DFT results

We ran r²SCAN+rVV10 on InAsSe (space group C2/m) and found that its calculated density is 5.52 g cm⁻³, its energy above the convex hull of competing phases is 102 meV per atom and its cohesive energy E_c is 3.16 eV atom⁻¹. We ran DFT (r2SCAN) on Ti2Si (space group I4/mmm) and found that its calculated density is 4.45 g cm⁻³, its energy above the convex hull of competing phases is 352 meV per atom, its cohesive energy E_c is 5.04 eV atom⁻¹ and its density of states at the Fermi level is 0.44 per eV per atom. We ran DFT (r2SCAN) on TlZr₃N₂ (space group P6₃/mmc) and found that its calculated density is 8.90 g cm⁻³, its energy above the convex hull of competing phases is 31 meV per atom, its cohesive energy E_c is 6.15 eV atom⁻¹ and its density of states at the Fermi level is 0.49 per eV per atom. When Li₆Au₃Tl (space group P2₁/m) is calculated with DFT (r2SCAN), the calculated density is 8.58 g cm⁻³, the energy above the convex hull of competing phases is 7 meV per atom, the cohesive energy E_c is 2.61 eV atom⁻¹ and the density of states at the Fermi level is 0.25 per eV per atom. We ran DFT (PBEsol) on In2GeTe (space group I-42d) and found that its calculated density is 5.53 g cm⁻³, its energy above the convex hull of competing phases is 44 meV per atom and its density of states at the Fermi level is 0.00 per eV per atom. When Nd4Mg3Co2 (space group P2/m) is calculated with DFT (r2SCAN), the calculated density is 5.45 g cm⁻³, the energy above the convex hull of competing phases is 35 meV per atom and the density of states at the Fermi level is 0.82 per eV per atom. When Na₂ZnSe₂ (space group Ibam) is calculated with r²SCAN+rVV10, the calculated density is 3.87 g cm⁻³, the energy above the convex hull of competing phases is 8 meV per atom and the cohesive energy E_c is 2.97 eV atom⁻¹. When Ba₂SrIr (space group Immm) is calculated with r²SCAN+rVV10, the calculated density is 5.09 g cm⁻³, the energy above the convex hull of competing phases is 23 meV per atom, the cohesive energy E_c is 3.67 eV atom⁻¹ and the density of states at the Fermi level is 0.67 per eV per atom. We ran DFT (r2SCAN) on Au4Pb3 (space group Cmcm) and found that its calculated density is 14.20 g cm⁻³, its cohesive energy E_c is 3.23 eV atom⁻¹ and its density of states at the Fermi level is 0.38 per eV per atom. When TiMo₃ (space group Immm) is calculated with DFT (r2SCAN), the calculated density is 8.93 g cm⁻³, the energy above the convex hull of competing phases is 7 meV per atom, the cohesive energy E_c is 5.53 eV atom⁻¹ and the density of states at the Fermi level is 0.63 per eV per atom. When LiTi₃O₆ (space group C2/m) is calculated with DFT (r2SCAN), the calculated density is 3.95 g cm⁻³, the energy above the convex hull of competing phases is 13 meV per atom, the cohesive energy E_c is 6.42 eV atom⁻¹ and the density of states at the Fermi level is 0.11 per eV per atom. We ran DFT (r2SCAN) on PbInIO6 (space group P312) and found that its calculated density is 6.72 g cm⁻³, its energy above the convex hull of competing phases is -22 meV per atom and its cohesive energy E_c is 3.61 eV atom⁻¹. We ran DFT (r2SCAN) on Y₃GaS₆ (space group Cmc2₁) and found that its calculated density is 3.83 g cm⁻³, its energy above the convex hull of competing phases is -7 meV per atom and its cohesive energy E_c is 5.30 eV atom⁻¹. When HfV₂O₇ (space group Pa-3) is calculated with r²SCAN+U, the calculated density is 3.73 g cm⁻³ and the energy above the convex hull of competing phases is -39 meV per atom. We ran DFT (r2SCAN) on ZnAl10O16 (space group R3m) and found that its calculated density is 3.92 g cm⁻³, its energy above the convex hull of competing phases is 29 meV per atom and its cohesive energy E_c is 6.24 eV atom⁻¹. When PrTl₃ (space group Pm-3m) is calculated with DFT (r2SCAN), the calculated density is 11.20 g cm⁻³, the energy above the convex hull of competing phases is -63 meV per atom and the density of states at the Fermi level is 0.47 per eV per atom. When Sc3AsTe2 (space group C2/m) is calculated with DFT (r2SCAN), the calculated density is 5.39 g cm⁻³, the energy above the convex hull of competing phases is 40 meV per atom, the cohesive energy E_c is 4.68 eV atom⁻¹ and the density of states at the Fermi level is 0.58 per eV per atom. We ran DFT (r2SCAN) on BaSr2Ag4 (space group Immm) and found that its calculated density is 5.71 g cm⁻³, its energy above the convex hull of competing phases is 5 meV per atom, its cohesive energy E_c is 2.73 eV atom⁻¹ and its density of states at the Fermi level is 0.50 per eV per atom. We ran DFT (r2SCAN) on Cs2PbO3 (space group Cmcm) and found that its calculated density is 6.37 g cm⁻³, its energy above the convex hull of competing phases is -59 meV per atom and its cohesive energy E_c is 3.47 eV atom⁻¹. When gray As (space group R-3m) is calculated with r²SCAN+rVV10, the calculated density is 5.67 g cm⁻³, the energy above the convex hull of competing phases is 0 meV per atom, the cohesive energy E_c is 3.06 eV atom⁻¹ and the density of states at the Fermi level is 0.09 per eV per atom. As measured, As (R-3m) has a density of 5.72 g/cm³ (grey metallic (rhombohedral)) and a cohesive energy of 290 kJ/mol (standard atomisation enthalpy). We ran DFT (r2SCAN) on LaPd₂Ge₂ (space group I4/mmm) and found that its calculated density is 8.47 g cm⁻³, its energy above the convex hull of competing phases is -27 meV per atom, its cohesive energy E_c is 4.86 eV atom⁻¹ and its density of states at the Fermi level is 0.52 per eV per atom. When FeB-type HfSi is calculated with DFT (r2SCAN), the calculated density is 10.14 g cm⁻³, the energy above the convex hull of competing phases is -85 meV per atom, the cohesive energy E_c is 6.41 eV atom⁻¹ and the density of states at the Fermi level is 0.19 per eV per atom. Measurements on HfSi (Pnma) find a density of 10.27 g/cm³ (FeB type). When Sm6WO12 (space group R-3) is calculated with DFT (r2SCAN), the calculated density is 7.68 g cm⁻³ and the energy above the convex hull of competing phases is -17 meV per atom. When ordered ZnTe₀.₅S₀.₅ (space group Cm) is calculated with DFT (r2SCAN), the calculated density is 5.08 g cm⁻³, the energy above the convex hull of competing phases is 50 meV per atom and the cohesive energy E_c is 2.76 eV atom⁻¹. When Pd5SnSe2 (space group I4/mmm) is calculated with DFT (r2SCAN), the calculated density is 8.97 g cm⁻³, the energy above the convex hull of competing phases is 29 meV per atom, the cohesive energy E_c is 4.02 eV atom⁻¹ and the density of states at the Fermi level is 0.40 per eV per atom. We ran r²SCAN+rVV10 on Te3Se (space group C2/m) and found that its calculated density is 6.48 g cm⁻³, its energy above the convex hull of competing phases is 98 meV per atom, its cohesive energy E_c is 2.47 eV atom⁻¹ and its density of states at the Fermi level is 0.51 per eV per atom. We ran r²SCAN+rVV10 on 1T-PtS₂ and found that its calculated density is 7.68 g cm⁻³, its energy above the convex hull of competing phases is -98 meV per atom and its cohesive energy E_c is 4.54 eV atom⁻¹. Experiment gives it a density of 7.66 g/cm³ (298 K) and a cohesive energy of 4.25 eV per atom (heats of formation). When HfS₅ (space group Cmcm) is calculated with vdW-DF3-opt2, the calculated density is 4.32 g cm⁻³, the energy above the convex hull of competing phases is 122 meV per atom and the density of states at the Fermi level is 0.01 per eV per atom. We ran r²SCAN+rVV10 on TlAgO2 (space group R-3m) and found that its calculated density is 8.91 g cm⁻³, its energy above the convex hull of competing phases is 4 meV per atom, its cohesive energy E_c is 3.39 eV atom⁻¹ and its density of states at the Fermi level is 0.13 per eV per atom. When Zr5Si4 (space group P41212) is calculated with DFT (r2SCAN), the calculated density is 5.67 g cm⁻³, the energy above the convex hull of competing phases is 0 meV per atom, the cohesive energy E_c is 6.19 eV atom⁻¹ and the density of states at the Fermi level is 0.52 per eV per atom. Experimentally, it has a density of 5.682 g/cm³ (X-ray). When PrSi₂ (space group I4₁/amd) is calculated with DFT (r2SCAN), the calculated density is 5.15 g cm⁻³ and the density of states at the Fermi level is 0.457 per eV per atom. In the lab, PrSi2 (I41/amd) shows a density of 5.64 g/cm³ (β, X-ray). When CsLa2AgS4 (space group Cmcm) is calculated with r²SCAN+rVV10, the calculated density is 4.78 g cm⁻³, the energy above the convex hull of competing phases is -6 meV per atom and the cohesive energy E_c is 5.02 eV atom⁻¹.